DFT results

[rev-vdW-DF2] O3 adsorbed on the Rh(111) surface with 1.9 preadsorbed EtCp ligands per nm², 1.57 nm² surface supercell (remark: this method missed its lab check on clean surfaces; includes a transfer of charge that depends on the cell, and is probably overstated; an adsorbed state may be short-lived; only a state on top of the layer, and a chemisorbed one may have been missed; it may split as it lands): E_ads (negative if bound) = -0.87 eV
[DFT-PBEsol] the (110) twin boundary in monoclinic ZrO2 (remark: not checked against measurements; a lower structure may exist; the work of separation may be too high; may not be converged): separation work = 2.64 J/m2
[r²SCAN with HSE06 band edges] fluorite CaF2, C_i center (remark: a lower state may be missing; the host's gap may be too narrow): (2+/1+) level relative to the valence band maximum = 3.33 eV, (2+/1+) level's depth below the conduction band minimum = 6.11 eV, (1+/0) level relative to the valence band maximum = 4.61 eV, (1+/0) level's depth below the conduction band minimum = 4.84 eV, (0/1-) level relative to the valence band maximum = 6.74 eV, (0/1-) level's depth below the conduction band minimum = 2.71 eV
[ωB97M-V/SMD//B3LYP-D4 with no outer waters and a literature proton hydration energy] H⁺-consuming reaction of aqueous [CrO3(OH)]⁻ with Cl⁻ yielding [CrO3Cl]⁻ + H2O (remark: not checked against measurements, and ωB97M-V/SMD's mean absolute error on binding constants is 8.1 log units): logarithm of the equilibrium constant (log_10 K) at 25 °C = 6.8, ΔrG⦵(25 °C) = -39.0 kJ/mol
[HSE06 on r²SCAN geometries] amorphous InGaZnO4 (a-InGaZnO4), O atom (bonded to 1 Ga and 2 Zn; to 2 Ga and 2 Zn without the defect; 1.68 Å from the defect) at interstitial H (charge -1; as a hydroxyl; nearest metals Ga at 2.2 Å, Zn at 2.3 Å, Ga at 2.7 Å, Ga at 2.7 Å and In at 3.0 Å) (remark: such values missed their lab check; a learned potential made the glass; metals trap two of the electrons, and in HSE06 such forms are almost never as stable as charge +1): ¹⁷O QCC (C_Q) = 4.28 MHz
[DD-r²SCAN] quartz (SiO2) [P3_221], Fe_i center, net magnetization 3 μB (q = +1), 4 μB (q = 0), metastable geometry for q = 0: generalized coordinate change ΔQ, charge states +1/0 = 5.04 amu^½ Å, largest atomic displacement between the +1 and 0 charge states = 0.53 Å
[DFT-PBEsol] HfO2 with molybdenum on 12.5% of its cation sites and charge-compensating vacancies on 6.25% of its cation sites, in the polar orthorhombic Pca2_1 phase, stress-free, Hf26Mo4O64 SQS supercell, one configuration: mean static relative permittivity at constant strain = 27.5, ε11^S (static, a = long axis) = 22.8, ε22^S (static) = 29.3, static relative permittivity εr along the polar c-axis at constant strain = 30.5
[r²SCAN+rVV10] monoclinic P21/c HfO2 doped with 6.25% Ce on the cation sites, εxx = εyy = -1% referred to the polar phase's (001) plane, this phase's own lowest-energy orientation, one SQS realization, Hf30Ce2O64: effective coordination number (ECN) of Ce = 6.6, average bond length lav of Ce = 2.235 Å, effective coordination number (ECN) of Hf = 6.7, average bond length lav of Hf = 2.119 Å, effective coordination number (ECN) of O = 3.4, average bond length lav of O = 2.125 Å
[r²SCAN + spin-orbit coupling] K2Au3 [Immm], r2SCAN structure, axes a < b < c: G/A (ballistic) across (111) = 0.319 ×10¹⁵ S/m²
[DFT-HSE06] zincblende Si0.5Ge0.5 [F-43m], B_Ge–H_i center, alloy with ordered site occupancies, energetically preferred defect structure taken separately for each charge (remark: the pair may not be bound; not checked against measurements): ΔEf (q = -2, EF = E_VBM) at a hydrostatic volume change ΔV/V0 = -1.5% = -164 meV, ΔEf (q = -2, EF = E_VBM) at a hydrostatic volume change ΔV/V0 = +1.5% = 152 meV, ΔEf at -2% biaxial strain in the (001) plane, lowest-energy defect orientation, q = -2, EF = E_VBM = -500 meV, change in defect formation energy at -1% strain under uniaxial stress along [110] for charge state -2, most favorable orientation, Fermi level at the VBM = -216 meV, change in defect formation energy at +1% strain under uniaxial stress along [110] for charge state -2, most favorable orientation, Fermi level at the VBM = -32 meV
[scalar-relativistic r²SCAN] single gas-phase pair of neutral K and Ga atoms, lowest state found, referenced to the free atoms (remark: not checked against measurements): pair potential V(r) at r = 0.5 Å = 1123.2 eV, pair potential V(r) at r = 0.6 Å = 600.4 eV, pair potential V(r) at r = 0.7 Å = 347.7 eV, pair potential V(r) at r = 0.8 Å = 217.0 eV, pair potential V(r) at r = 0.9 Å = 142.2 eV, pair potential V(r) at r = 1 Å = 95.17 eV
[PBEsol ΔSCF on r²SCAN+rVV10 geometries] clean (110) surface of molybdenum, Pt atom (in C8H13Pt; bonded to 3 C, and to 3 Mo of the surface) of the adsorbed product of the step Pt(MeCp)Me3 → Pt(MeCp)Me2* + Me*, coverage = 0.89/nm2 (remark: not checked against measurements; the product may have lower forms; less sure for a transition metal in a compound): core-level Pt 4f7/2 binding-energy shift (relative to Pt bonded to 8 C in gaseous Pt(MeCp)Me3, after adding the adsorbate-free surface's work function) = -1.94 eV
[r²SCAN with semicore states] In-Ga-Zn oxide (amorphous, 10:1:1 metal atomic ratio), O atom (bonded to 3 In and 1 Ga at 1.87 to 2.43 Å), melt-quench model no. 2, without defects (remark: such values missed their lab check; a learned potential made the glass): ¹⁷O QCC (C_Q) = 4.05 MHz
[DFT-r2SCAN] NiSi2 [Fm-3m], free-standing 1.24 nm thick (111) film, 12 atomic layers, both faces Si-terminated and cut 0.78 Å above the next Ni layer, with 8 F atoms/nm² adsorbed in an ordered layer on the top face, 300 K, current along [1-21] (remark: not checked against measurements): ballistic electrical conductance per unit transverse length = 7.09 G₀/nm, G_ballistic/A = 0.442 ×10¹⁵ S/m², ratio of ballistic conductance per cross-sectional area to that of the bulk = 0.773, σ/σ_bulk (same constant τ) = 0.740, ballistic conductance relative to the clean film along the same crystal direction = 0.902
[HISS] In vacancy with 2 added H atoms near the amorphous HfO2/amorphous In3GaZn2O8 interface, 3.2 Å deep in a-In3GaZn2O8, measured from interface 1 (remark: one site in one model; a metastable level in HSE06; the same calculation in HSE06 missed its lab check): (0/-1) charge transition level above the VBM of amorphous In3GaZn2O8 = 1.02 eV
[rev-vdW-DF2] Al/Co-terminated CoAl(110) with one Al atom 4.1 Å below the surface replaced by S (remark: this method missed its lab check on pure metals): S_Al defect formation energy with chemical potentials from gas-phase H2S minus H2 for S and the elemental solid for Al = 2.17 eV
[transition-state theory on r²SCAN+rVV10] bare copper(111), reaction [C5H7O2]* + Hf(NMe2)4 → NMe2* + [C5H7O2]Hf(NMe2)3* (Hf(NMe2)4 = tetrakis(dimethylamido)hafnium) at a full inhibitor layer of acetylacetone (enol) (bound by Hacac → C5H7O2* + ½ H2; 2.7 per nm²), 1.48 nm² surface unit cell, gas-phase pressure of 10 Pa (remark: not checked against measurements; a product has no bond to the surface, and might desorb; an unconfirmed saddle; with estimated vibrations): lg(k_rev/s⁻¹), T = 250 °C = 1.1
[r²SCAN + spin-orbit coupling + Boltzmann transport with a constant mean free path] B2 PdCu [Pm-3m], r2SCAN-relaxed structure (remark: not checked against measurements): transverse orbital magnetoresistance Δρ/ρ at Bλ = 100 T nm (averaged over three axes) = 1.1 %, transverse orbital magnetoresistance Δρ/ρ at Bλ = 1000 T nm (averaged over three axes) = 24 %, orbital magnetoresistance with field parallel to current (average of three axes, B times mean free path = 100 T nm) = 0.44 %, orbital magnetoresistance with field parallel to current (average of three axes, B times mean free path = 1000 T nm) = 6.4 %
[ωB97M-V//ωB97X-D3(BJ)] dissociative attachment of a free electron to FeOF2 (gas phase, products FeF2⁻ and O) (remark: not checked against measurements; unsure, as CCSD(T) disagrees; the double hybrid and the other functionals disagree): 0 K thermochemical threshold energy = 0.36 eV
[r²SCAN on HSE06 geometries] beta-Si3N4 [P6_3/m], Sn_Si center, charge -1, spin 1/2, about Cs symmetry, nucleus: Si with 4 N at 1.67 to 1.76 Å, 3.02 Å from the atom with the most spin, mean of 2 alike (remark: this charge is never the stable one): Voronoi spin population of the atom = 0.006 electrons
[DFT-PBEsol] Pt_3 cluster on TiN(111) with F at 100% of the next-layer N sites, putative ground state, reactive adsorption included (remark: the same calculation in r2SCAN+rVV10 missed its lab check; may include a change of the surface itself; it reacts with the surface, and a lower structure may well be missing; an idealized termination): per-atom dissociation energy of the supported cluster into isolated adatoms = 0.70 eV, formation energy per atom relative to the bulk metal = 1.95 eV
[r²SCAN+rVV10//rev-vdW-DF2] RuCl2(CO)3 + B → RuCl(CO)3 + BCl reaction with all species adsorbed on Ru(0001) (remark: the same calculation in rev-vdW-DF2 missed its lab check): ΔE‡ from the separately adsorbed reactants = 0.68 eV
[rev-vdW-DF2] the reaction Ti(CH3CH(CH3)O)(CH3C(CH3)O)* → Ti(CH3CH(CH3)O)* + CH3C(CH3)O* on Si/Ti-terminated C54-TiSi2(131) (axes a < b < c) (remark: this method puts whole depositions too far uphill): energy of reaction with all species adsorbed separately = 1.02 eV
[rev-vdW-DF2 with spin-orbit coupling] 4-layer MoSe2 homostructure with AbA CaC AbA BaB interlayer registry, site letters run upward through the stack, cations lowercase and anions uppercase (remark: not checked against measurements): change in average atomic-site electrostatic potential from layer 1 to layer 2 (numbered from the bottom up) = 61.2 mV, change in average atomic-site electrostatic potential from layer 2 to layer 3 (numbered from the bottom up) = -51.9 mV, change in average atomic-site electrostatic potential from layer 3 to layer 4 (numbered from the bottom up) = -11.4 mV
[B3LYP-D4/C-PCM with no outer waters] aqueous C3H5N2⁺ ion, singlet, protonated at ring N ×2; ligand, in any protonation state: pyrazole: highest normal-mode frequency (harmonic) = 3569 cm-1
[ωB97M-V/SMD//B3LYP-D4 with no outer waters] [Zn(OH)(H2O)5]+ (solvent: water), octahedral structure, 2S + 1 = 1: IAO-derived charge on the zinc atom = 1.56 e, average H2O ligand charge (IAO) = 0.06 e, sum of IAO atomic charges over the OH ligand = -0.84 e, net atomic charge of the most positive H from IAO population analysis = 0.430 e
[LAK on r²SCAN geometries] In-Ga-Zn oxide (amorphous, 2:1:2 metal atomic ratio), H on metal at interstitial H (charge -1) (remark: such values missed their lab check, which had only other elements; a learned potential made the glass; some sites aren't minima in HSE06; some sites include a lasting rearrangement of the glass; most sites probably have a lower form): size of the quadrupole coupling C_Q of ²H (mean over the 3 sites where it's bonded to 2 Zn) = 0.063 MHz
[scalar-relativistic CCSD(T)] single gas-phase pair of neutral Se and Ba atoms, vs. Ecm, classical scattering on the repulsive part of V(r), lowest state found (remark: not checked against measurements): momentum-transfer cross section at 100 eV = 5.50 Å², momentum-transfer cross section at 300 eV = 3.35 Å²
[DFT-PBEsol] rutile TiO2 with 1 Ti replaced by Mg and 2 interstitial hydrogen in a supercell of 8 formula units, energetically most favorable arrangement found, stress-free monoclinic cell (Cm), referred to ideal rutile axes with a ≤ b (remark: not checked against measurements): a-axis lattice constant = 4.545 Å, b-axis length = 4.731 Å, c-axis lattice constant = 2.958 Å, volume per formula unit = 31.80 Å³, max. cell-angle deviation from 90° = 1.0 deg
[DFT-PBEsol] polar orthorhombic (Pca21) Hf0.5Zr0.5O2 with Al on 12.5% of the cation sites and Nb on 12.5% of the cation sites, stress-free, one quasi-random Hf12Zr12Al4Nb4O64 cell, uniform polarization reversal with the polar and spacer layers swapping roles (remark: not checked against measurements): switching barrier Eb = 29.7 meV per formula unit, energy offset of the reversed-polarization state from the starting state, without dopant migration = 9.1 meV per formula unit, Ps = ΔP/2 along the c axis = 39.9 μC cm⁻²
[transition-state theory on PBE0-D3(BJ)] gas-phase reaction TiCl3(OiPr) → TiHCl3 + Me2CO (remark: not checked against measurements; the saddle lies below the separated products; a structure keeps a stray imaginary mode): log10 of the high-pressure-limit rate constant in s⁻¹ at 200 °C = -9.7, log10 of the high-pressure-limit rate constant in s⁻¹ at 300 °C = -5.7, log10 of the high-pressure-limit rate constant in s⁻¹ at 400 °C = -2.8
[DFT (LDA)] La-doped antipolar orthorhombic Pbca Hf0.5Zr0.5O2 with 6.25% La on the cation sites and 1.56% charge-compensating O vacancies on the O sites, εxx = εyy = -3% referred to the polar phase's (111) plane, this phase's own lowest-energy orientation, one SQS realization, Hf15Zr15La2O63 (remark: not checked against measurements): ΔE relative to the polar Pca2_1 film = -2.3 meV per formula unit